Computed values

Q: What does r²SCAN give for BaPd2Bi2 intermetallic (space group P4/nmm)?
A: The ΔHf is -0.69 eV/atom.